{"compound": "rhombohedral perovskite LaCuO3", "system": "Ta_Cu, on 1 of 8 sublattice sites", "method": "PET-OMat-S (machine-learned potential)", "ΔE_sub [eV]": -8.14}
{"compound": "SrCaAuN", "space_group": "#11", "system": "Ba_Ca, on 1 of 8 sublattice sites", "method": "GGA-PBEsol", "ΔE_sub [eV]": 1.08}
{"compound": "MgZn5SeTe5", "space_group": "P3m1", "system": "Au substituting for Mg, 1 in 4", "method": "r2SCAN+D3(BJ)", "remark": "doubtful: it includes the strain energy of another functional's geometry", "ΔE_sub [eV]": 3.51}
{"compound": "PdAu9Ag2", "space_group": "P4/mmm", "system": "Zn substituting for Au (site 3 of 4), 1 in 36", "method": "r2SCAN meta-GGA", "ΔE_sub [eV]": -0.30}
{"compound": "Ga7P3As3Sb", "space_group": "R3m", "system": "Al substituting for Ga (site 5 of 7), 1 in 21", "method": "HSE06 hybrid DFT", "ΔE_sub [eV]": -0.40}
{"compound": "cubic BaSnO3", "space_group": "Pm-3m", "system": "Nb substituting for Ba, 1 in 8", "method": "PET-OMat-S (machine-learned potential)", "ΔE_sub [eV]": 4.47}
{"compound": "Pt2Ag", "space_group": "#139", "system": "Au_Pt, on 1 of 18 sublattice sites", "method": "optPBE-vdW", "ΔE_sub [eV]": -0.03}
{"compound": "1T-NbSe2", "space_group": "P-3m1", "system": "Ni substituting for Nb, 1 in 9", "method": "HSE06 hybrid DFT", "remark": "doubtful: it includes the strain energy of another functional's geometry", "ΔE_sub [eV]": 2.17}
{"compound": "brownmillerite-type dicalcium aluminate", "system": "Zr_Ca, on 1 of 8 sublattice sites", "method": "BEEF-vdW", "remark": "doubtful: it includes the strain energy of another functional's geometry", "ΔE_sub [eV]": 3.54}
{"compound": "Ba2Bi2Se5", "space_group": "#164", "system": "Te_Se (next to 3 Bi), on 1 of 20 sublattice sites", "method": "r2SCAN+D3(BJ)", "ΔE_sub [eV]": 0.15}
{"compound": "ZrCo4Au", "space_group": "#216", "system": "Ir_Co, on 1 of 16 sublattice sites", "method": "r2SCAN+rVV10", "ΔE_sub [eV]": -0.43}
{"compound": "KMoPO5Cl", "space_group": "#129", "system": "Se_P, on 1 of 4 sublattice sites", "method": "r2SCAN+D3(BJ)-ATM", "ΔE_sub [eV]": 5.98}